Calculated properties

TiAl3 in I4/mmm, In migration by the vacancy mechanism, on Al's site, paired with a vacancy of Al / r²SCAN (remark: not checked against measurements; an upper bound; activation energies built on it missed their lab check) / migration barrier (within the (001) plane): 0.98 eV / upper bound on the migration barrier (in all three dimensions): 1.50 eV / top of the highest hop in which the guest moves (above the lowest guest-vacancy pair): 0.76 eV
Rh in Fm-3m, Ti migration by the vacancy mechanism, on Rh's site, paired with a vacancy of Rh / optB86b-vdW on r2SCAN geometries (remark: not checked against measurements) / migration barrier (in all three dimensions): 1.83 eV / top of the highest hop in which the guest moves (above the lowest guest-vacancy pair): 1.08 eV / solute-vacancy binding energy (positive if they attract): -0.03 eV
pentamolybdenum trisilicide in I4/mcm, tetragonal, $\mathrm{Vac_{Mo}}$ center / PBEsol (remark: the same calculation in r2SCAN missed its lab check on diffusion in compounds; a lower path may exist) / migration barrier (in the basal plane): 4.57 eV / activation energy of diffusion, formation plus migration (in the basal plane, stoichiometric crystal at 300 °C): 5.73 eV
HZO in Pc, monoclinic, palladium interstitial migration, an ordered alloy, path: the lowest for long-range travel along one line, charge 0 / PBEsol (remark: not checked against measurements) / migration barrier: 0.91 eV